{"compound": "PdAs2F8", "space_group": "C2/m", "method": "r2SCAN+rVV10", "principal component of the electric field gradient at the arsenic site [×10²¹ V/m²]": -26.7, "quadrupole asymmetry parameter for arsenic": 0.48, "magnitude of the As quadrupole coupling constant [MHz]": 201, "maximum arsenic nuclear quadrupole resonance (NQR) frequency [MHz]": 104}
{"compound": "FeRhIr6", "space_group": "P4/mmm, #123", "method": "r2SCAN", "resistivity–mean free path product along the worst axis [×10⁻¹⁶ Ω m²]": 9.55}
{"compound": "Rh7Ir3", "space_group": "C2/m, #12", "method": "r2SCAN", "C46 [GPa]": 1.3}
{"compound": "Cu3SbF12", "space_group": "Im-3m, #229", "method": "r2SCAN", "principal component of the electric field gradient at the copper site [×10²¹ V/m²]": -13.4, "quadrupole asymmetry parameter for copper": 0.00, "magnitude of the Cu quadrupole coupling constant [MHz]": 71.5, "maximum copper nuclear quadrupole resonance (NQR) frequency [MHz]": 35.8, "principal component of the electric field gradient at the antimony site [×10²¹ V/m²]": 0.00}